crystal & symmetry & case & functional & remark & isotropic ¹¹⁹Sn hyperfine coupling a [MHz] & axial ¹¹⁹Sn hyperfine coupling b (A∥ = a + 2b) [MHz] \\
\hline
tetragonal rutile O$_{2}$Sn & - & Va$_{\mathrm{Sn}}$ center, charge -1, spin 1/2, about C1 symmetry, nucleus: Sn with 6 O at 2.04 to 2.09 Å, 4.13 Å from the atom with the most spin & HSE06 & the state is in doubt; the isotropic part lacks core polarization & 19.7 & -1.61 \\
InGaZnO4 & P2/m & Sn on Ga's site next to a vacancy of Zn, Ga and Zn ordered in rows, charge 0, spin 1/2, about C1 symmetry, nucleus: Sn with 5 O at 1.95 to 2.05 Å, part of the defect, 4.84 Å from the atom with the most spin & DD-PBE0 on HSE06 geometries & this charge is never the stable one; the isotropic part lacks core polarization & 4.90 & -0.28 \\
α-quartz SiO2 & P3221 & C on O's site next to Sn on Si's site, charge -1, spin 1/2, about C1 symmetry, nucleus: Sn with 3 O at 1.96 Å and 1 C at 2.02 Å, part of the defect, 2.02 Å from the atom with the most spin & HSE06 & the isotropic part lacks core polarization & 686 & -33.3 \\
Si & - & (Sn$_{\mathrm{Si}}$ + Fe$_{\mathrm{i}}$) complex, charge +1, spin 3/2, about C2v symmetry, nucleus: Sn with 4 Si at 2.53 to 2.61 Å and 1 Fe at 2.76 Å, part of the defect, 2.76 Å from the atom with the most spin & HSE06 & the isotropic part lacks core polarization & -36.2 & -23.7 \\